Computed values

Bi2Na2O2SSe (space group P4mm, #99) | SevenNet-l3i5+D3(BJ) (machine-learned potential) | lowest zone-center optical phonon frequency (negative if imaginary) 35.97 cm⁻¹
Cr4Ga (space group I4/m, #87) | PBEsol | lowest zone-center optical phonon frequency (negative if imaginary) 211.6 cm⁻¹